[r²SCAN+rVV10] HgZnO2 (R-3m): E_form = -1.0 eV per atom
[DFT (r2SCAN)] TiRu4Si5(113) slab (P4/mmm, no. 123): surface energy γ = 2.0 J m⁻²
[hybrid DFT (HSE06)] Hf2Sn3O10 (Pmn21, no. 31): magnetic moment per atom = 0.0 μB/atom
[hybrid DFT (HSE06)] Sm3AlO6 (Cmc21) (remark: 4f levels left out): calculated direct band gap = 5.99 eV